Simulation summary

r²SCAN predicts that hexagonal Mn2CrSe3 (space group P63/mcm, #193) has a net spin moment of 0.7 μB per atom.